DFT results

[r2SCAN on HSE06 geometries] ordered Hf₀.₅Zr₀.₅O₂ in Pc, #7, Si_Hf–V_O complex, polar orthorhombic phase, Hf and Zr in alternate (001) planes, charge -1, spin 1/2, on the O site with 2 Hf and 1 Zr at a mean 2.11 Å, about C1 symmetry, nucleus: O with 2 Zr at 2.07 to 2.12 Å and 1 Hf at 2.13 Å, 2.77 Å from the atom with the most spin (remark: the sign means little, as η is near 1): nuclear quadrupole coupling constant of ¹⁷O = -1.27 MHz
[r2SCAN on HSE06 geometries] rutile TiO₂ in P4₂/mnm, #136, Os_Ti, charge +3, spin 1/2, about D2h symmetry, nucleus: O with 3 Ti at 1.85 to 2.00 Å, 4.61 Å from the atom with the most spin, mean of 4 alike: nuclear quadrupole coupling constant of ¹⁷O = 1.38 MHz, N↑ − N↓ in the atom's Voronoi cell = 0.002 electrons
[r2SCAN on HSE06 geometries] wurtzite ZnO, Mo_Zn, charge +3, spin 1/2, about Cs symmetry, nucleus: O with 1 Mo at 1.96 Å and 3 Zn at 2.09 to 2.13 Å, 1.96 Å from the atom with the most spin: nuclear quadrupole coupling constant of ¹⁷O = 1.47 MHz, N↑ − N↓ in the atom's Voronoi cell = 0.061 electrons
[r2SCAN on HSE06 geometries] α-quartz SiO₂, Tc_Si, charge -1, spin 2, about C2 symmetry, nucleus: O with 1 Si at 1.58 Å and 1 Tc at 1.96 Å, 1.96 Å from the atom with the most spin, mean of 2 alike: nuclear quadrupole coupling constant of ¹⁷O = -3.42 MHz, N↑ − N↓ in the atom's Voronoi cell = 0.167 electrons
[DFT-HSE06] m-ZrO₂, Mg_Zr–Y_Zr complex, charge 0, spin 1/2, about C1 symmetry, nucleus: O with 1 O at 1.32 Å, 1 Zr at 2.28 Å and 1 Y at 2.40 Å, 1.32 Å from the atom with the most spin (remark: the sign means little, as η is near 1): nuclear quadrupole coupling constant of ¹⁷O = -14.5 MHz, asymmetry parameter η = 0.98
[r2SCAN on HSE06 geometries] baddeleyite-type HfO₂, Sr_Hf–V_O complex, charge -1, spin 1/2, on the O site with 3 Hf at a mean 2.08 Å, about C1 symmetry, nucleus: O with 4 Hf at 2.15 to 2.29 Å, 2.15 Å from the atom with the most spin: nuclear quadrupole coupling constant of ¹⁷O = -0.96 MHz, N↑ − N↓ in the atom's Voronoi cell = 0.018 electrons
[r2SCAN on HSE06 geometries] alpha-Al₂O₃ in R-3c, #167, Mg_Al–Zn_Al complex, charge -1, spin 1/2, about C1 symmetry, nucleus: O with 2 Al at 1.86 to 1.97 Å, 1 Mg at 1.98 Å and 1 Zn at 2.08 Å, with the most spin (remark: HSE06, which gave the structure, may spread the hole too far): nuclear quadrupole coupling constant of ¹⁷O = -8.31 MHz, N↑ − N↓ in the atom's Voronoi cell = 0.420 electrons
[r2SCAN on HSE06 geometries] beta-Ga₂O₃, Be_Ga–Ge_Ga complex, charge +1, spin 1/2, on the Ga site with 4 O at a mean 1.84 Å and the Ga site with 4 O at a mean 1.84 Å, about C1 symmetry, nucleus: O with 1 Be at 1.60 Å and 2 Ga at 1.84 to 1.95 Å, 2.65 Å from the atom with the most spin: nuclear quadrupole coupling constant of ¹⁷O = 4.97 MHz, N↑ − N↓ in the atom's Voronoi cell = 0.057 electrons
[PBEsol on HSE06 geometries] rock-salt MgO, N_O–Na_Mg complex, charge +1, spin 1/2, about Cs symmetry, nucleus: O with 6 Mg at 2.09 to 2.17 Å, 2.7 Å from the atom with the most spin, mean of 2 alike (remark: this charge is never the stable one; the sign means little, as η is near 1): nuclear quadrupole coupling constant of ¹⁷O = 0.80 MHz
[r2SCAN on HSE06 geometries] tetragonal SrTiO3 in I4/mcm, Au on Ti's site, charge 0, spin 1/2, about C1 symmetry, nucleus: O with 1 Ti at 1.97 Å, 1 Au at 1.99 Å and 3 Sr at 2.59 to 2.91 Å, 1.99 Å from the atom with the most spin (remark: this charge is never the stable one; some of the distortion may be the host's own): nuclear quadrupole coupling constant of ¹⁷O = -8.18 MHz, N↑ − N↓ in the atom's Voronoi cell = 0.021 electrons
[r2SCAN on HSE06 geometries] hafnon (HfSiO₄), B_Si–Ti_Hf complex, charge 0, spin 1/2, about Cs symmetry, nucleus: O with 1 Ti at 2.03 Å, 1 B at 2.27 Å and 1 Hf at 2.31 Å, with the most spin (remark: a lower, rearranged state exists): nuclear quadrupole coupling constant of ¹⁷O = -14.4 MHz, N↑ − N↓ in the atom's Voronoi cell = 0.898 electrons
[r2SCAN on HSE06 geometries] bixbyite In2O3 in Ia-3, Ag on In's site, charge +1, spin 1/2, on the In site with 6 O at a mean 2.18 Å, about Ci symmetry, nucleus: O with 1 Ag at 2.04 Å and 3 In at 2.21 to 2.26 Å, 2.04 Å from the atom with the most spin, mean of 4 alike: nuclear quadrupole coupling constant of ¹⁷O = -7.08 MHz, N↑ − N↓ in the atom's Voronoi cell = 0.034 electrons
[r2SCAN on HSE06 geometries] hexagonal La2O3 in P-3m1, Ge on La's site next to Ge on La's site, charge +1, spin 1/2, about C1 symmetry, nucleus: O with 1 Ge at 1.79 Å and 2 La at 2.44 to 2.45 Å, 2.74 Å from the atom with the most spin (remark: this charge is never the stable one): nuclear quadrupole coupling constant of ¹⁷O = -4.31 MHz, N↑ − N↓ in the atom's Voronoi cell = 0.056 electrons